First-principles data

formula & symmetry & case & functional & result \\
\hline
Au2Ba6Pd & Pnnm & Mössbauer hyperfine parameters of 197Au & DFT-r2SCAN & quadrupole splitting ΔE_Q of Au 0.55 mm/s; principal component of the electric field gradient at the gold site 4.78 ×10²¹ V/m²; (V_xx − V_yy)/V_zz at the Au site 0.70 \\
Y5Ru2O12 & C2/m & - & DFT-HSE06 & calculated E_g^dir 2.25 eV \\
indium(III) selenide & Cc & - & r²SCAN+rVV10 & rms vibrational amplitude of indium along a single axis at T = 0 K 0.043 angstrom; rms vibrational amplitude of selenium along a single axis at T = 0 K 0.048 angstrom \\
Ga5Ir2Sc5 & Immm & - & DFT-r2SCAN & principal component of the electric field gradient at the iridium site -18.1 ×10²¹ V/m²; (V_xx − V_yy)/V_zz at the Ir site 0.12; size of the Ir NMR quadrupolar coupling C_Q 356 MHz; highest-frequency Ir NQR line 179 MHz \\
Na2PtO3 & Fddd & - & r²SCAN+SOC & intrinsic S at T = 900 K (DOS scattering model) -894 μV K⁻¹ \\
alpha-alumina & R-3c & Cl_O-La_Al & DFT-HSE06 & pair binding energy (isolated defects minus complex) for Fermi level at the valence band maximum 0.11 eV; pair binding energy (isolated defects minus complex) for Fermi level in the middle of the gap 0.68 eV; pair binding energy (isolated defects minus complex) for neutral defects 0.68 eV \\
AlAu2Sc & P6_3/mmc & - & DFT-r2SCAN & principal component of the electric field gradient at the gold site -0.72 ×10²¹ V/m²; (V_xx − V_yy)/V_zz at the Au site 0.00 \\
B2Ir3Na & P6/mmm & - & DFT-r2SCAN & principal component of the electric field gradient at the iridium site 16.3 ×10²¹ V/m²; (V_xx − V_yy)/V_zz at the Ir site 0.25 \\